Computed values

Q: What does r²SCAN give for a neutral vacant Pt site (site 2 of 3) in Ba2Pt5Ga4 (Fmmm, No. 69) (supercell of 33 atoms) (remark: doubtful: the result may have an error that comes from the set-up or the analysis)?
A: The average outward relaxation of the first-neighbor shell around the defect is -0.016 angstrom.

Task: estimate the r²SCAN result for a thin film exposing the (11-20) face of BaSr2Cu (~9 Å thick, indexed on the ordered crystal's axes, outermost Ba replaced by Ca).
Answer: work function Φ 2.66 eV

Task: estimate the HSE06 result for a Hf atom occupying a Co lattice site in CoSn2 (cobalt distannide) (I4/mcm, No. 140) (substitution level 1/8).
Answer: near-Fermi-level density of states (DOS, window half-width ≈ 0.4 eV) 0.378 states/eV per atom

Task: estimate the LDA result for a sheet of Cu2TeBr6 (R-3) (1 layer).
Answer: computed Eg 1.19 eV

Q: What does PBEsol give for MgPb2Sn2S5 (R3m)?
A: The ΔEf is -0.67 eV atom⁻¹.

Q: What does PBEsol give for a Mn atom occupying a Ru lattice site in TiRu4Al3 (I4/mmm, No. 139) (substitution level 1/16)?
A: The near-Fermi-level density of states (DOS, window half-width ≈ 0.4 eV) is 0.646 states/eV per atom, the degree of spin polarisation around EF is -4.71 %, the M_tot per cell is 3.121 μB and the maximum site-projected spin moment is 2.783 μB.

Q: What does HSE06 give for a (010) slab of Ta2Rh3 (Fdd2, No. 43) (thickness t = 13.1 Å)?
A: The computed Eg is 0.00 eV.

Q: What does PET-MAD-S 1.6 (machine-learned potential) give for a neutral vacant Ge site (site 3 of 3) in ordered BaIn0.5Ga1.5Ge2 (P-4m2, No. 115) (30-atom host supercell, chemical potentials taken from the elemental phases)?
A: The formation energy E_f is 0.79 eV.

Q: What does SevenNet-0 (machine-learned potential) give for CsTiTeSe (Cc, No. 9)?
A: The Hill shear modulus is 3.19 GPa, the E_VRH is 8.73 GPa, the max. Γ phonon freq. (computed cell) is 280.2 cm-1, the mixing energy relative to CsTiTe2 and CsTiSe2 in the C2/c structure is 7.261 meV/atom, the VRH Poisson's ratio is 0.369 and the longitudinal sound velocity vl (polycrystalline) is 1.964 km s⁻¹.

Q: What does r2SCAN+rVV10 give for a Te atom occupying an As lattice site (next to 3 Al and 1 In) in ordered In0.625Al0.375As0.25Sb0.75 (Pm, No. 6) (substitution level 1/4) (remark: doubtful)?
A: The substitution energy is 0.61 eV.

Task: estimate the r²SCAN result for La2OSe2 (Cmcm).
Answer: ΔEf -2.74 eV atom⁻¹

Q: What does optB86b-vdW give for a Ge atom occupying a P lattice site in In3PSb2 (P-3m1, No. 164) (substitution level 1/4)?
A: The near-Fermi-level density of states (DOS, window half-width ≈ 0.4 eV) is 0.528 states/eV per atom.